Relaxed structures from a DFT study of Ni at the coherent interface of Rh(111) with Ru(0001)

They can include metastable forms and reference structures, such as a clean host or a free molecule. Learned potentials proposed many of the starting structures, and made any amorphous part.

A periodic cell (NiRh83Ru48, net moment 1.7 μB), relaxed in r2SCAN with the first 24 atoms held:
132
Lattice="8.0618 4.6545 0 -8.0618 4.6545 0 1.3436 -0.7757 23.9322" pbc="T T T"
Ru -1.354 2.332 19.419
Ru 1.334 2.332 19.419
Ru 4.021 2.332 19.419
Ru -5.385 4.658 19.419
Ru -2.697 4.659 19.419
Ru -0.01 4.659 19.419
Ru 2.677 4.659 19.419
Ru 5.365 4.659 19.419
Ru 8.052 4.659 19.419
Ru -1.354 6.986 19.419
Ru 1.334 6.986 19.419
Ru 4.021 6.986 19.419
Rh -0.01 1.556 21.583
Rh 2.678 1.556 21.583
Rh -6.728 3.884 21.583
Rh -4.041 3.883 21.583
Rh -1.354 3.883 21.583
Rh 1.334 3.883 21.583
Rh 4.021 3.883 21.583
Rh 6.708 3.884 21.583
Rh -2.697 6.21 21.583
Rh -0.01 6.21 21.583
Rh 2.677 6.21 21.583
Rh 5.365 6.21 21.583
Rh 1.335 0.778 2.081
Rh -2.698 3.107 2.08
Rh -0.01 3.106 2.076
Rh 2.677 3.107 2.076
Rh 5.364 3.109 2.082
Rh -4.041 5.434 2.077
Rh -1.355 5.434 2.077
Rh 1.331 5.433 2.081
Rh 4.02 5.434 2.076
Rh 6.708 5.434 2.076
Rh -0.01 7.761 2.076
Rh 2.676 7.76 2.076
Rh -4.04 2.333 4.273
Rh -1.356 2.333 4.273
Rh 1.331 2.334 4.272
Rh 4.019 2.33 4.272
Rh -5.384 4.659 4.273
Rh -2.698 4.658 4.273
Rh -0.012 4.659 4.273
Rh 2.679 4.66 4.272
Rh 5.364 4.66 4.273
Rh 8.048 4.66 4.272
Rh -1.353 6.984 4.272
Rh 1.334 6.989 4.272
Rh -2.698 1.569 6.476
Rh -0.013 1.559 6.467
Rh 2.676 1.556 6.466
Rh -6.728 3.887 6.466
Rh -4.032 3.88 6.476
Rh -1.364 3.88 6.476
Rh 1.332 3.887 6.466
Rh 4.022 3.886 6.466
Rh 6.705 3.886 6.466
Rh -2.699 6.21 6.467
Rh -0.01 6.21 6.466
Rh 2.679 6.214 6.467
Rh -1.364 0.797 8.653
Rh 1.334 0.779 8.653
Rh -5.364 3.106 8.652
Ni -2.697 3.107 8.656
Rh -0.03 3.106 8.652
Rh 2.677 3.106 8.655
Rh 5.364 3.108 8.653
Rh -4.03 5.416 8.652
Rh -1.364 5.416 8.652
Rh 1.333 5.433 8.653
Rh 4.03 5.452 8.653
Rh -0.01 7.761 8.654
Rh -4.039 2.332 10.87
Rh -1.359 2.332 10.869
Rh 1.332 2.327 10.881
Rh 4.021 2.331 10.881
Rh -5.383 4.656 10.88
Rh -2.698 4.655 10.871
Rh -0.014 4.656 10.88
Rh 2.674 4.659 10.882
Rh 5.363 4.661 10.88
Rh 8.052 4.659 10.881
Rh -1.357 6.986 10.881
Rh 1.333 6.982 10.881
Ru -2.696 1.561 13.048
Ru -0.014 1.563 13.041
Ru 2.679 1.559 13.047
Ru -6.727 3.887 13.047
Ru -4.039 3.887 13.048
Ru -1.353 3.887 13.049
Ru 1.334 3.887 13.047
Ru 4.023 3.887 13.047
Ru 6.708 3.887 13.047
Ru -2.696 6.208 13.042
Ru -0.009 6.214 13.047
Ru 2.684 6.217 13.041
Ru -0.01 0.006 15.16
Ru -4.04 2.333 15.163
Ru -1.355 2.333 15.163
Ru 1.334 2.332 15.16
Ru 4.022 2.333 15.161
Ru -5.383 4.659 15.161
Ru -2.697 4.659 15.163
Ru -0.011 4.659 15.16
Ru 2.677 4.66 15.16
Ru 5.365 4.661 15.16
Ru -1.354 6.988 15.16
Ru 1.334 6.987 15.16
Ru -2.696 1.559 17.302
Ru -0.009 1.56 17.302
Ru 2.678 1.56 17.302
Ru -6.728 3.887 17.302
Ru -4.04 3.887 17.302
Ru -1.351 3.887 17.302
Ru 1.335 3.887 17.302
Ru 4.022 3.886 17.302
Ru 6.709 3.886 17.302
Ru -2.696 6.213 17.302
Ru -0.008 6.214 17.302
Ru 2.679 6.214 17.302
Rh -1.355 0.782 23.817
Rh 1.333 0.781 23.816
Rh 4.02 0.781 23.817
Rh -5.385 3.109 23.817
Rh -2.698 3.109 23.817
Rh -0.012 3.109 23.817
Rh 2.676 3.109 23.817
Rh 5.364 3.109 23.817
Rh 8.051 3.109 23.817
Rh -1.355 5.437 23.817
Rh 1.332 5.436 23.816
Rh 4.019 5.436 23.817

A periodic cell (NiRh83Ru48, net moment 0.9 μB), relaxed in r2SCAN with the first 24 atoms held:
132
Lattice="8.0618 4.6545 0 -8.0618 4.6545 0 1.3436 -0.7757 23.9322" pbc="T T T"
Ru -1.354 2.332 19.419
Ru 1.334 2.332 19.419
Ru 4.021 2.332 19.419
Ru -5.385 4.658 19.419
Ru -2.697 4.659 19.419
Ru -0.01 4.659 19.419
Ru 2.677 4.659 19.419
Ru 5.365 4.659 19.419
Ru 8.052 4.659 19.419
Ru -1.354 6.986 19.419
Ru 1.334 6.986 19.419
Ru 4.021 6.986 19.419
Rh -0.01 1.556 21.583
Rh 2.678 1.556 21.583
Rh -6.728 3.884 21.583
Rh -4.041 3.883 21.583
Rh -1.354 3.883 21.583
Rh 1.334 3.883 21.583
Rh 4.021 3.883 21.583
Rh 6.708 3.884 21.583
Rh -2.697 6.21 21.583
Rh -0.01 6.21 21.583
Rh 2.677 6.21 21.583
Rh 5.365 6.21 21.583
Rh 1.334 0.779 2.078
Rh -2.697 3.106 2.078
Rh -0.01 3.106 2.078
Rh 2.677 3.106 2.079
Rh 5.365 3.107 2.079
Rh -4.04 5.433 2.079
Rh -1.354 5.434 2.078
Rh 1.333 5.433 2.079
Rh 4.021 5.434 2.078
Rh 6.708 5.434 2.078
Rh -0.01 7.761 2.079
Rh 2.678 7.761 2.079
Rh -0.009 0.004 4.273
Rh -1.353 2.332 4.274
Rh 1.334 2.331 4.273
Rh 4.021 2.332 4.272
Rh -5.382 4.658 4.277
Rh -2.697 4.66 4.273
Rh -0.01 4.66 4.273
Rh 2.675 4.658 4.277
Rh 5.364 4.659 4.273
Rh -1.354 6.989 4.277
Rh 1.334 6.986 4.272
Rh 4.021 6.986 4.273
Rh -2.696 1.558 6.468
Rh -0.011 1.558 6.468
Rh 2.677 1.558 6.468
Rh -6.729 3.885 6.468
Rh -4.036 3.882 6.473
Rh -1.354 3.883 6.468
Rh 1.329 3.882 6.473
Rh 4.022 3.885 6.468
Rh 6.708 3.89 6.472
Rh -2.697 6.211 6.468
Rh -0.009 6.211 6.468
Rh 2.678 6.213 6.468
Rh -1.353 0.79 8.674
Rh 1.333 0.78 8.659
Rh -5.382 3.108 8.659
Rh -2.687 3.101 8.675
Rh -0.019 3.101 8.675
Rh 2.677 3.108 8.659
Rh 5.368 3.106 8.659
Rh -4.041 5.431 8.659
Rh -1.353 5.431 8.66
Rh 1.336 5.431 8.659
Rh 4.024 5.435 8.659
Rh -0.011 7.761 8.659
Rh -0.018 0.021 10.886
Rh -4.022 2.33 10.886
Ni -1.354 2.332 10.884
Rh 1.314 2.33 10.886
Rh 4.021 2.332 10.885
Rh -2.687 4.643 10.886
Rh -0.02 4.644 10.886
Rh -5.384 4.659 10.888
Rh 2.677 4.659 10.887
Rh 5.372 4.675 10.886
Rh -1.354 6.987 10.887
Rh 1.334 6.986 10.885
Ru -2.677 1.57 13.04
Ru -0.026 1.57 13.04
Ru 2.68 1.56 13.048
Ru -6.726 3.886 13.048
Ru -4.036 3.885 13.045
Ru -1.351 3.867 13.041
Ru 1.332 3.885 13.045
Ru 4.022 3.886 13.048
Ru 6.71 3.89 13.045
Ru -2.696 6.215 13.048
Ru -0.007 6.215 13.048
Ru 2.678 6.215 13.048
Ru -0.009 0.007 15.161
Ru -4.038 2.332 15.161
Ru -1.353 2.333 15.161
Ru 1.333 2.332 15.161
Ru 4.022 2.333 15.163
Ru -5.383 4.659 15.16
Ru -2.695 4.659 15.161
Ru -0.011 4.659 15.161
Ru 2.677 4.66 15.16
Ru 5.365 4.662 15.161
Ru -1.353 6.988 15.16
Ru 1.334 6.987 15.163
Ru -2.696 1.559 17.303
Ru -0.009 1.559 17.303
Ru 2.679 1.559 17.303
Ru -6.726 3.887 17.303
Ru -4.039 3.886 17.299
Ru -1.352 3.886 17.303
Ru 1.335 3.887 17.298
Ru 4.022 3.887 17.303
Ru 6.71 3.887 17.299
Ru -2.696 6.214 17.303
Ru -0.009 6.214 17.303
Ru 2.679 6.214 17.303
Rh -1.354 0.781 23.816
Rh 1.333 0.782 23.816
Rh 4.021 0.782 23.817
Rh -5.385 3.109 23.817
Rh -2.698 3.109 23.817
Rh -0.011 3.109 23.816
Rh 2.677 3.109 23.818
Rh 5.364 3.109 23.818
Rh 8.051 3.109 23.817
Rh -1.354 5.436 23.818
Rh 1.333 5.436 23.817
Rh 4.02 5.436 23.818

A slab (NiRh83Ru48, net moment 6.2 μB), relaxed in r2SCAN with the first 24 atoms held:
132
Lattice="8.0618 4.6545 0 -8.0618 4.6545 0 0 0 34.64" pbc="T T F"
Ru -0.002 0.003 12.831
Ru -4.033 2.33 12.831
Ru -1.346 2.33 12.831
Ru 1.341 2.33 12.831
Ru 4.029 2.33 12.831
Ru -5.377 4.657 12.831
Ru -2.689 4.657 12.831
Ru -0.002 4.657 12.831
Ru 2.685 4.657 12.831
Ru 5.372 4.657 12.831
Ru -1.346 6.984 12.831
Ru 1.341 6.984 12.831
Rh -2.69 1.555 14.995
Rh -0.002 1.554 14.995
Rh 2.685 1.555 14.995
Rh -6.721 3.882 14.995
Rh -4.033 3.881 14.995
Rh -1.346 3.881 14.995
Rh 1.341 3.881 14.995
Rh 4.029 3.881 14.995
Rh 6.716 3.882 14.995
Rh -2.689 6.209 14.995
Rh -0.002 6.209 14.995
Rh 2.685 6.209 14.995
Ru -2.688 1.555 6.505
Ru -0.001 1.555 6.505
Ru 2.687 1.555 6.505
Ru -6.718 3.882 6.505
Ru -4.031 3.882 6.505
Ru -1.344 3.882 6.505
Ru 1.343 3.882 6.505
Ru 4.03 3.882 6.505
Ru 6.718 3.882 6.505
Ru -2.688 6.21 6.505
Ru 0 6.21 6.505
Ru 2.687 6.21 6.505
Ru -0.001 0.003 8.566
Ru -4.032 2.33 8.566
Ru -1.345 2.33 8.566
Ru 1.342 2.33 8.566
Ru 4.03 2.33 8.566
Ru -5.376 4.657 8.566
Ru -2.689 4.657 8.566
Ru -0.001 4.658 8.565
Ru 2.686 4.657 8.566
Ru 5.373 4.657 8.566
Ru -1.345 6.985 8.566
Ru 1.342 6.985 8.566
Ru -2.69 1.554 10.712
Ru -0.003 1.554 10.712
Ru 2.684 1.554 10.712
Ru -6.721 3.881 10.712
Ru -4.034 3.881 10.712
Ru -1.346 3.881 10.712
Ru 1.341 3.881 10.712
Ru 4.028 3.881 10.712
Ru 6.715 3.881 10.712
Ru -2.69 6.208 10.712
Ru -0.003 6.208 10.712
Ru 2.684 6.208 10.712
Rh 1.34 0.776 17.224
Rh -2.691 3.104 17.224
Rh -0.005 3.103 17.224
Rh 2.683 3.104 17.224
Rh 5.37 3.104 17.224
Rh -4.035 5.431 17.224
Rh -1.348 5.432 17.224
Rh 1.339 5.431 17.224
Rh 4.026 5.43 17.224
Rh 6.714 5.431 17.224
Rh -0.004 7.758 17.224
Rh 2.683 7.758 17.224
Rh -1.351 2.326 19.418
Rh 1.337 2.325 19.415
Rh 4.024 2.326 19.416
Rh -5.378 4.651 19.422
Rh -2.693 4.654 19.415
Rh -0.008 4.654 19.415
Rh 2.677 4.651 19.422
Rh 5.367 4.653 19.415
Rh 8.056 4.653 19.415
Rh -1.351 6.984 19.422
Rh 1.337 6.98 19.416
Rh 4.024 6.979 19.415
Rh -0.011 1.55 21.611
Rh 2.677 1.55 21.61
Rh -4.04 3.876 21.611
Rh -1.352 3.873 21.611
Rh 1.335 3.876 21.611
Rh 4.025 3.876 21.61
Rh 6.709 3.876 21.611
Rh -2.697 6.2 21.61
Rh -0.008 6.2 21.61
Rh 2.68 6.205 21.61
Rh 5.368 6.204 21.612
Rh 1.332 8.531 21.61
Rh 1.328 0.774 23.814
Rh -2.69 3.094 23.823
Rh -0.019 3.094 23.823
Rh 2.676 3.101 23.814
Rh 5.366 3.098 23.814
Rh -4.043 5.425 23.814
Rh -1.354 5.42 23.814
Rh 1.335 5.424 23.814
Rh 4.024 5.428 23.815
Rh 6.708 5.435 23.823
Rh -0.013 7.752 23.814
Rh 2.677 7.755 23.814
Rh -4.025 2.324 25.987
Ni -1.354 2.322 26.003
Rh 1.317 2.324 25.987
Rh 4.02 2.322 25.987
Rh -2.691 4.635 25.988
Rh -0.018 4.635 25.987
Rh -5.388 4.651 25.989
Rh 2.679 4.651 25.989
Rh 5.373 4.663 25.987
Rh 8.042 4.663 25.988
Rh -1.354 6.974 25.989
Rh 1.333 6.977 25.987
Rh 2.67 1.546 28.138
Rh -2.678 1.558 28.108
Rh -0.036 1.559 28.108
Rh -1.356 3.846 28.107
Rh -4.048 3.875 28.134
Rh 1.335 3.875 28.135
Rh 4.021 3.876 28.139
Rh -2.698 6.196 28.139
Rh -0.015 6.195 28.138
Rh 2.679 6.201 28.139
Rh -1.356 8.522 28.134
Rh 1.329 8.53 28.139

A slab (NiRh83Ru48, net moment 6.4 μB), relaxed in r2SCAN with the first 24 atoms held:
132
Lattice="8.0618 4.6545 0 -8.0618 4.6545 0 0 0 34.64" pbc="T T F"
Ru -0.002 0.003 12.831
Ru -4.033 2.33 12.831
Ru -1.346 2.33 12.831
Ru 1.341 2.33 12.831
Ru 4.029 2.33 12.831
Ru -5.377 4.657 12.831
Ru -2.689 4.657 12.831
Ru -0.002 4.657 12.831
Ru 2.685 4.657 12.831
Ru 5.372 4.657 12.831
Ru -1.346 6.984 12.831
Ru 1.341 6.984 12.831
Rh -2.69 1.555 14.995
Rh -0.002 1.554 14.995
Rh 2.685 1.555 14.995
Rh -6.721 3.882 14.995
Rh -4.033 3.881 14.995
Rh -1.346 3.881 14.995
Rh 1.341 3.881 14.995
Rh 4.029 3.881 14.995
Rh 6.716 3.882 14.995
Rh -2.689 6.209 14.995
Rh -0.002 6.209 14.995
Rh 2.685 6.209 14.995
Ru -2.688 1.555 6.505
Ru 0 1.555 6.505
Ru 2.687 1.555 6.505
Ru -6.719 3.882 6.505
Ru -4.031 3.882 6.505
Ru -1.344 3.882 6.505
Ru 1.343 3.882 6.505
Ru 4.03 3.882 6.505
Ru 6.718 3.882 6.505
Ru -2.688 6.21 6.505
Ru 0 6.21 6.505
Ru 2.687 6.21 6.505
Ru -0.001 0.003 8.566
Ru -4.032 2.33 8.566
Ru -1.345 2.33 8.566
Ru 1.342 2.33 8.566
Ru 4.029 2.33 8.566
Ru -5.376 4.657 8.566
Ru -2.689 4.657 8.566
Ru -0.001 4.658 8.566
Ru 2.686 4.657 8.566
Ru 5.373 4.657 8.566
Ru -1.345 6.985 8.566
Ru 1.342 6.985 8.566
Ru -2.69 1.554 10.712
Ru -0.003 1.554 10.712
Ru 2.684 1.554 10.712
Ru -6.721 3.881 10.712
Ru -4.034 3.881 10.712
Ru -1.346 3.881 10.712
Ru 1.341 3.881 10.712
Ru 4.028 3.881 10.712
Ru 6.715 3.881 10.712
Ru -2.69 6.208 10.712
Ru -0.003 6.208 10.712
Ru 2.684 6.208 10.712
Rh -1.347 0.778 17.223
Rh 1.34 0.778 17.223
Rh -5.378 3.105 17.225
Rh -2.69 3.105 17.224
Rh -0.003 3.105 17.223
Rh 2.684 3.105 17.224
Rh 5.371 3.105 17.224
Rh -4.034 5.432 17.224
Rh -1.347 5.432 17.225
Rh 1.34 5.432 17.224
Rh 4.028 5.432 17.224
Rh -0.003 7.76 17.224
Rh -1.349 2.328 19.417
Rh 1.338 2.327 19.417
Rh 4.025 2.328 19.417
Rh -5.379 4.654 19.418
Rh -2.693 4.655 19.417
Rh -0.005 4.656 19.418
Rh 2.682 4.655 19.417
Rh 5.368 4.654 19.418
Rh 8.056 4.655 19.417
Rh -1.349 6.982 19.417
Rh 1.338 6.982 19.417
Rh 4.026 6.982 19.417
Rh -0.007 1.551 21.615
Rh 2.681 1.55 21.61
Rh -4.036 3.877 21.615
Rh -1.349 3.879 21.61
Rh 1.336 3.879 21.61
Rh 4.023 3.877 21.615
Rh 6.711 3.879 21.61
Rh -2.694 6.206 21.61
Rh -0.007 6.207 21.615
Rh 2.681 6.206 21.61
Rh 5.368 6.205 21.61
Rh 1.338 8.533 21.61
Rh 1.336 0.774 23.817
Rh -2.699 3.103 23.809
Rh -0.008 3.102 23.817
Rh 2.682 3.103 23.809
Rh 5.369 3.101 23.816
Rh -4.04 5.431 23.816
Rh -1.353 5.427 23.816
Rh 1.337 5.427 23.816
Rh 4.023 5.431 23.816
Rh 6.71 5.429 23.817
Rh -0.008 7.752 23.809
Rh 2.677 7.756 23.816
Rh -0.008 0.01 25.999
Rh -1.342 2.32 25.999
Rh 1.326 2.321 25.997
Rh 4.02 2.327 25.996
Rh -5.383 4.654 25.995
Rh -2.695 4.651 25.996
Rh -0.008 4.652 25.995
Rh 2.679 4.65 25.996
Rh 5.368 4.654 25.995
Rh -1.349 6.982 25.997
Rh 1.334 6.982 25.996
Rh 4.026 6.982 25.997
Rh -2.676 1.547 28.145
Ni -0.011 1.548 28.126
Rh 2.655 1.548 28.144
Rh -6.738 3.895 28.144
Rh -4.04 3.875 28.15
Rh -1.342 3.858 28.144
Rh 1.322 3.858 28.144
Rh 4.02 3.875 28.149
Rh 6.717 3.895 28.145
Rh -0.011 6.204 28.15
Rh -2.698 6.204 28.151
Rh 2.677 6.203 28.151

A slab (NiRh84Ru48, net moment 2.9 μB), relaxed in r2SCAN with the first 24 atoms held:
133
Lattice="8.0618 4.6545 0 -8.0618 4.6545 0 0 0 34.64" pbc="T T F"
Ru -0.002 0.003 12.831
Ru -4.033 2.33 12.831
Ru -1.346 2.33 12.831
Ru 1.341 2.33 12.831
Ru 4.029 2.33 12.831
Ru -5.377 4.657 12.831
Ru -2.689 4.657 12.831
Ru -0.002 4.657 12.831
Ru 2.685 4.657 12.831
Ru 5.372 4.657 12.831
Ru -1.346 6.984 12.831
Ru 1.341 6.984 12.831
Rh -2.69 1.555 14.995
Rh -0.002 1.554 14.995
Rh 2.685 1.555 14.995
Rh -6.721 3.882 14.995
Rh -4.033 3.881 14.995
Rh -1.346 3.881 14.995
Rh 1.341 3.881 14.995
Rh 4.029 3.881 14.995
Rh 6.716 3.882 14.995
Rh -2.689 6.209 14.995
Rh -0.002 6.209 14.995
Rh 2.685 6.209 14.995
Ni 8.056 4.655 4.758
Ru -2.69 1.558 6.504
Ru 0 1.646 6.472
Ru 2.692 1.558 6.505
Ru -6.639 3.837 6.472
Ru 6.636 3.835 6.471
Ru -4.048 3.871 6.504
Ru -1.328 3.875 6.504
Ru 1.325 3.873 6.504
Ru 4.045 3.871 6.505
Ru -2.69 6.228 6.505
Ru 0.001 6.206 6.504
Ru 2.688 6.227 6.504
Ru -0.002 0.003 8.546
Ru -4.031 2.33 8.566
Ru -1.346 2.335 8.569
Ru 1.344 2.335 8.57
Ru 4.029 2.33 8.566
Ru -5.371 4.656 8.57
Ru -2.689 4.658 8.572
Ru -0.001 4.659 8.565
Ru 2.686 4.658 8.572
Ru 5.368 4.657 8.569
Ru -1.348 6.981 8.569
Ru 1.346 6.981 8.569
Ru -2.688 1.553 10.718
Ru -0.003 1.552 10.702
Ru 2.683 1.553 10.718
Ru -6.723 3.882 10.702
Ru -4.035 3.881 10.711
Ru -1.345 3.88 10.711
Ru 1.34 3.88 10.711
Ru 4.029 3.88 10.711
Ru 6.717 3.882 10.702
Ru -2.69 6.209 10.711
Ru -0.003 6.21 10.718
Ru 2.684 6.209 10.711
Rh -1.346 0.778 17.225
Rh 1.341 0.778 17.225
Rh -5.377 3.106 17.224
Rh -2.689 3.106 17.224
Rh -0.002 3.106 17.224
Rh 2.685 3.106 17.224
Rh 5.372 3.106 17.224
Rh -4.033 5.433 17.224
Rh -1.346 5.433 17.224
Rh 1.341 5.433 17.224
Rh 4.029 5.433 17.224
Rh -0.002 7.76 17.225
Rh -0.004 0.002 19.417
Rh -4.035 2.329 19.417
Rh -1.348 2.329 19.418
Rh 1.34 2.329 19.418
Rh 4.027 2.329 19.417
Rh -5.378 4.656 19.418
Rh -2.691 4.656 19.418
Rh -0.004 4.656 19.417
Rh 2.683 4.656 19.418
Rh 5.37 4.656 19.417
Rh -1.348 6.983 19.418
Rh 1.34 6.983 19.418
Rh -0.005 1.553 21.612
Rh 2.682 1.552 21.612
Rh -4.036 3.88 21.612
Rh -1.348 3.88 21.612
Rh 1.339 3.88 21.612
Rh 4.026 3.88 21.612
Rh 6.713 3.88 21.612
Rh -2.692 6.207 21.612
Rh -0.005 6.207 21.612
Rh 2.682 6.207 21.612
Rh 5.37 6.207 21.612
Rh 1.339 8.534 21.612
Rh 1.338 0.776 23.817
Rh -2.693 3.103 23.817
Rh -0.006 3.103 23.817
Rh 2.681 3.103 23.817
Rh 5.368 3.103 23.817
Rh -4.037 5.431 23.817
Rh -1.35 5.431 23.817
Rh 1.338 5.431 23.817
Rh 4.025 5.431 23.817
Rh 6.712 5.431 23.817
Rh -0.006 7.758 23.817
Rh 2.681 7.758 23.817
Rh -1.349 2.328 25.995
Rh 1.338 2.328 25.995
Rh 4.026 2.328 25.995
Rh -5.38 4.655 25.995
Rh -2.692 4.655 25.995
Rh -0.005 4.655 25.995
Rh 2.682 4.655 25.995
Rh 5.369 4.655 25.995
Rh 8.056 4.655 25.995
Rh -1.349 6.983 25.995
Rh 1.338 6.983 25.995
Rh 4.026 6.982 25.995
Rh -0.008 1.55 28.148
Rh 2.679 1.55 28.148
Rh -4.039 3.878 28.148
Rh -1.352 3.878 28.148
Rh 1.335 3.878 28.148
Rh 4.023 3.878 28.148
Rh 6.71 3.878 28.148
Rh -2.696 6.205 28.148
Rh -0.008 6.205 28.148
Rh 2.679 6.205 28.148
Rh 5.366 6.205 28.148
Rh 1.335 8.532 28.148
